Computed values

Formula, Symmetry, System, Theory, Remark, Result
Fe₈Ga, "I4/mmm, no. 139", "neutral Fe vacancy (VFe) (8-fold site), 27-atom simulation cell, Ga-rich chemical potentials", HSE06, doubtful: it includes the strain energy of another functional's geometry, E_f 1.57 eV
NbW₂ (0001) surface, "P3̄m1, no. 164", t_film = 11.0 Å, r2SCAN, -, vacuum work function 3.47 eV
B2NP, Pmc21, "(110) surface, 7.5 Å film", SCAN, -, electron affinity (EA) 4.03 eV
Ge2Si7C, R3m, "(11-20) surface, 3.7 Å film", sX-LDA, doubtful: this k-mesh is coarse for a metal, electron affinity (EA) 4.67 eV
Sr3LaPt8, Cm, "neutral Pt vacancy (site 1 of 4), 36-atom cell", PBEsol, -, average DOS within approximately ±0.4 eV of the Fermi level 0.576 states/eV per atom
Ag₁₂Ga₃Sn, "P4/mmm, no. 123", -, MS0, "doubtful: the k-mesh, or the interpolation on it, may be too coarse", average DOS within approximately ±0.4 eV of the Fermi level 0.334 states/eV per atom
LuO₂ (010) surface, "C2/m, no. 12", t_film = 7.1 Å, HSE06, -, mean nearest-neighbour distance 1.902 Å; geometric slab thickness excluding atomic radii 5.451 Å; shortest interatomic distance d_min 1.437 Å
Co₂N (100) surface, "Pnnm, no. 58", t_film = 8.4 Å, WC, doubtful: it includes the strain energy of another functional's geometry, surface energy 3.15 J m⁻²
Ta₂Nb₂MoP₅, "P6̄m2, no. 187", "Bi-on-Ta substitution (BiTa), 1 of 6 replaced", r2SCAN+SOC, -, average DOS within approximately ±0.4 eV of the Fermi level 0.345 states/eV per atom
HfSn2S3Se3, -, "neutral Sn-on-S antisite (next to 3 Sn) in a sheet, 27-atom cell", rVV10, doubtful, electron affinity (EA) 5.37 eV
Ba₂Sr₆Ca (100) surface, "C2/m, no. 12", t_film = 18.7 Å, r2SCAN, -, mean nearest-neighbour distance 4.190 Å; geometric slab thickness excluding atomic radii 17.50 Å; shortest interatomic distance d_min 4.096 Å
SrHfCu4Al2, P-6m2, "neutral Sr interstitial, 32-atom cell", TM, -, average DOS within approximately ±0.4 eV of the Fermi level 0.443 states/eV per atom
TaCu₂ (112̄0) surface, "P6/mmm, no. 191", t_film = 8.4 Å, r2SCAN+SOC, -, surface energy 2.44 J m⁻²
BeHg5Te6, Cm, "Ga substituting for Hg (site 1 of 3), 1 in 15", PBEsol, -, substitution energy E_sub 0.21 eV
Bi₇SbS₁₂, "Pm, no. 6", -, HSE06+D3, -, density 6.536 g/cm3; mean nearest-neighbour distance 2.610 Å; a-axis lattice constant 11.09 Å; b-axis length 3.950 Å; c 11.42 Å; cell angle beta (conventional cell) 90.42 deg
La₂YScO₆, "Pm, no. 6", "neutral La vacancy (VLa) (site 2 of 2), 30-site supercell", r2SCAN, -, average outward movement of the atoms coordinating the defect site 0.327 Å; largest displacement magnitude among host-lattice atoms 1.131 Å
Nb₃WS₈, "Cm, no. 8", "neutral B interstitial defect (Bᵢ), 36-site supercell", r2SCAN+rVV10, -, average DOS within approximately ±0.4 eV of the Fermi level 0.372 states/eV per atom
Co₄P₄Te₃Se, "Pc, no. 7", -, HSE06, -, formation energy from the elements -0.35 eV/atom
MgFeCr₄O₈, "Imm2, no. 44", -, rMS-RPBEl, -, average DOS within approximately ±0.4 eV of the Fermi level 0.200 states/eV per atom; spin polarization around the Fermi energy -100 %; maximum site-projected spin moment 3.502 Bohr magnetons
NbW₄S₅Se₅, "Cm, no. 8", -, rev-vdW-DF2, doubtful: it includes the strain energy of another functional's geometry, formation energy from the elements -0.82 eV/atom
VW, "Imma, no. 74", -, r2SCAN, -, a-axis lattice constant 3.084 Å; b-axis length 4.306 Å; c 8.768 Å; density 13.39 g/cm3; mean nearest-neighbour distance 2.648 Å; shortest interatomic distance d_min 2.648 Å
Ti4W, P21/m, "(001) surface, 6.9 Å film", PBEsol, -, average DOS within approximately ±0.2 eV of the Fermi level 1.685 states/eV per atom
Ga₅AlN₃Sb₃ (010) surface, "Cm, no. 8", t_film = 16.7 Å, TASK, -, calculated band gap 1.26 eV
AuAg₆Zn₂, -, "(110) film, slab thickness of about 11 Å, indexed in the ordered cell, Ag atoms nearest the surface replaced with In", LDA, "doubtful: the cells may differ in a second way, such as a distortion that only some of them made, so their differences needn't come from the stated change", vacuum work function 4.43 eV